Within DFT (PBEsol), the band of the Si-O stretch of OH bonded to Si (one mode per cell) at the reacting site after the step O-Hf(C5H5)(NMe2)(OH)* + H2O → O-Hf(C5H5)(OH)2* + HNMe2 (earlier: HfCp(NMe2)3 binds at O-H and loses NMe2 as HNMe2, then H2O replaces the grafted group's NMe2 with OH, releasing HNMe2) on α-cristobalite SiO2(101) slab bearing 4.9 single silanols (≡Si-OH) per square nanometer of surface (A_cell = 1.6 nm²) (remark: the product may have lower forms) is found to have a d_avg of the bonds involved in the stretching mode of 1.626 Å.